With r²SCAN+rVV10, we obtain for an Sb_5 cluster adsorbed on the α-cristobalite SiO<sub>2</sub>(101) surface at a coverage of 4.9 single silanols/nm² (unreacted with the surface) (remark: this method missed its lab check; the flat form isn't level) an energy of the heaped or upright form less the flat-lying form of -0.99 eV.
Calculations on Ta_2 supported on CH<sub>3</sub>-passivated Si(111), every top-layer Si atom capped by a single CH<sub>3</sub> (unreacted with the surface) with rev-vdW-DF2 (remark: the same calculation in r2SCAN+rVV10 missed its lab check; may include a change of the surface itself; rests on an intact structure that is metastable against reacting with the surface; a lower structure may have been missed) yield an energy of the heaped or upright form less the flat-lying form of -0.33 eV.
Calculations on a 3-atom Ti cluster on TiN(111) capped by 1 ML O occupying the N sites of the following layer (unreacted with the surface) with r²SCAN+rVV10 (remark: this method missed its lab check; its magnetic state differs between methods; an idealized termination) yield an energy of the heaped or upright form less the flat-lying form of 1.94 eV.
Calculations on Rh_6 cluster supported on a MoS<sub>2</sub> monolayer (unreacted with the surface) with PBEsol (remark: the same calculation in r2SCAN+rVV10 missed its lab check; the flat form isn't level) yield an energy of the heaped or upright form less the flat-lying form of -0.39 eV.
With RPBE, we obtain for a 3-atom Au cluster on bare θ-TaN(0001), ending in Ta (unreacted with the surface) (remark: the same calculation in r2SCAN+rVV10 missed its lab check) an energy of the heaped or upright form less the flat-lying form of 1.25 eV.
With RPBE, we obtain for tantalum cluster containing 5 atoms, supported on copper(111) (unreacted with the surface) (remark: the same calculation in r2SCAN+rVV10 missed its lab check) an energy of the heaped or upright form less the flat-lying form of -0.63 eV.
With r²SCAN+rVV10, we obtain for In_6 on clean α-Al<sub>2</sub>O<sub>3</sub>(0001) (unreacted with the surface) (remark: this method missed its lab check; the flat form isn't level) an energy of the heaped or upright form less the flat-lying form of -0.07 eV.